LiSr2AgAs2 in No. 187, in the LiSr2AgP2 lattice by HSE => computed band gap Eg 1.1 eV
YAu3P in I4mm by HSEsol+SOC => computed band gap Eg 0.0 eV
Mg4TeSe3 in Pm-3m by HSEsol+SOC => computed band gap Eg 1.8 eV
LiHfRhPb in F-43m by DD-r2SCANH => computed band gap Eg 1.6 eV
wurtzite zinc(II) sulfide, applied [1-100]–[0001] shear of +2.25% by HISS => computed band gap Eg 4.0 eV; vs lab value: unstrained ZnS (2H, P63mc): band gap 3.91 eV (2 K, gap at Gamma)
GaGeP in P3m1, +4.5% shear strain between [0001] and [11-20] by HSE => computed band gap Eg 1.2 eV
In2Al5As4Sb3 in No. 160 by HSE => computed band gap Eg 0.4 eV
ScGaAl2N4 in No. 6, under biaxial strain of -0.5% in the (100) plane by DD-RSH-CAM => computed band gap Eg 4.9 eV
LiLa2NbO6 in No. 146 by evGW@r2SCAN => computed band gap Eg 6.3 eV
AgAlS2 (silver aluminum disulfide) in No. 33, at 2 GPa by GGA-PBEsol => computed band gap Eg 2.1 eV; vs lab value: AgAlS2 (chalcopyrite, I-42d) at ambient pressure: band gap 3.13 eV
MgCu2Zn in No. 123 by HSE => computed band gap Eg 0.0 eV
FeGa2Te4 in No. 111, -1.2% uniaxial deformation along [001] by HSE (remark: not the ground state) => computed band gap Eg 0.9 eV